Computed values

1. titanium iridium nickel germanide Ti2IrNiGe2 [Pmn2_1, #31]: PET-OMat-S (machine-learned potential) K_0 168 GPa